monoclinic Bi1 Ge2 Sb1 Te5 [Cm] / HSE06@PBE / theoretical Eg^dir: 0.368 eV
monoclinic Hf1 S4 Ti1 [P2/m], two-dimensional (2D) nanosheet, 2 layers thick / HSE03 / theoretical Eg^dir: 1.009 eV
monoclinic Bi3 Sb1 Te6 [Pm], two-dimensional (2D) nanosheet, 2 layers thick / HSE06@PBE / theoretical Eg^dir: 0.929 eV
3C-SiC [F-43m], (110) surface, 6.2 Å film, hydrogen-capped / HSE06@PBE / theoretical Eg^dir: 3.438 eV [observed: bulk SiC (3C, F-43m): smallest direct gap = 6.0 eV (298 K)]